DFT results

formula, space group, theory, computed band gap [eV]
Cu3H4NS8W2, "R3m, #160", HSE06+D3, 2.44
Ag2HfO3, "C2/m, #12", r2SCANh, 2.51